DFT (r2SCAN) gives Ca3Ni4Zn2 in C2/m a calculated band gap of 0.0 eV.
hybrid DFT (HSE06) predicts that C16H20Gd2O20S2 in P-1 has a calculated band gap of 4.7 eV.